DFT results

Within MACE-MPA-0 (machine-learned potential), Eu2OTe (R-3m) (+1.6% [11-20] uniaxial strain) is found to have an average volume per atom of 24 Å³/atom.